Computed values

Compound; Space group; Case; Functional; Remark; Result
C2H4 loss from the weakly bound gas-phase complex W(C2H4)(CO)5⁻ to give W(CO)5⁻; -; -; ωB97M-V//ωB97X-D3(BJ); not checked against measurements; dissociation energy at 0 K 0.03 eV
N diffusion into the Ru(10-11) surface; -; N areal density 1.5 nm⁻², from the energetically preferred site in the top 2.15 Å to that 2.15–4.3 Å below the surface; BEEF-vdW + harmonic transition-state theory on rescaled rev-vdW-DF2 geometries and vibrations; the same calculation in rev-vdW-DF2 missed its lab check; "log10 k (k in s⁻¹) at 200 °C -5.5; log10 k (k in s⁻¹) at 300 °C -2.2; log10 k (k in s⁻¹) at 400 °C 0.0"
interstitial O near the interface of HfO2/SiO2 on Si(110); -; 0.4 Å into the Si from interface 1, the upper (110) face of Si against SiO2, bonded to 2 Si at charge 0, bonded to 2 Si at charge -2; HISS; "one site in one model; shallow levels aren't counted"; charge state of lowest formation energy over the whole Si band gap 0.00 e
solid Co(C12H28NP2Se2)2 (C12H28NP2Se2 has SMILES CC(C)P(=[Se])(N=P([Se-])(C(C)C)C(C)C)C(C)C); -; molecular crystal, space group P-1, 2 formula units per primitive cell; r2SCAN-D4//rev-vdW-DF2; the same calculation in rev-vdW-DF2 missed its lab check on differences between like compounds; "electronic sublimation energy (no vibrational corrections) 185.9 kJ mol⁻¹; estimated sublimation enthalpy ΔH_sub at 298 K (static ΔE_sub − 2RT) 180.9 kJ mol⁻¹; D4 vdW part of the vibrationless sublimation energy 130.8 kJ mol⁻¹"
tetragonal Pt2Si (diplatinum silicide); #139; O-vacancy pair (O_i–Vac_Si), in a hole beside the vacant site; RPBE + defect scattering theory; not checked against measurements; Δρ_0,avg/c in the dilute limit 24.7 μΩ cm per at.%
bare Rh(111) surface; -; "C atom (in C5H5; bonded to H and 2 C, and to Rh of the surface; one of 5 alike) of reacted RuCp2 (split into C5H5Ru (on Rh) and C5H5 (on Rh)), adsorbed at a surface density of 1.01 × 10¹⁴ per cm²"; PBEsol ΔSCF on r2SCAN+rVV10 geometries; "not checked against measurements; other products may be lower"; work-function-corrected C 1s BE shift (adsorbate-free surface Φ added) relative to C bonded to H, 2 C and Ru in gas-phase Ru(C5H5)2 -0.65 eV
amorphous Ga-Zn oxide (Ga:Zn = 1:5); -; O atom (neighbours Ga at 1.83 Å (which has 4 O), Zn at 1.96 Å (4 O), Zn at 1.99 Å (4 O), Zn at 2.44 Å (5 O)), defect-free, quenched sample 7; r2SCAN; "not checked against measurements; a learned potential made the glass"; O 1s BE shift (initial state only) vs. mean O BE of the defect-free film -0.13 eV
HfSiO4; I41/amd; P on Si's site, charge -1; r2SCAN; such values missed their lab check; "initial-state O 1s core-level binding energy shift relative to the pristine crystal, averaged over 2 atoms at 3.5 Å from the defect center (lower value of 2 inequivalent site types at that distance) -0.36 eV; O 1s BE shift vs. defect-free bulk in the initial-state approximation (single atom 3.5 Å from the defect centre, higher-valued of 2 environments at this distance) -0.15 eV; initial-state shift in O 1s core-electron binding energy (ΔCEBE) from its perfect-crystal value, for a single atom 4.5 Å from the defect center -0.74 eV; initial-state shift in O 1s core-electron binding energy (ΔCEBE) from its perfect-crystal value, for a single atom 4.6 Å from the defect center -0.52 eV; initial-state shift in O 1s core-electron binding energy (ΔCEBE) from its perfect-crystal value, for a single atom 6.0 Å from the defect center -0.57 eV"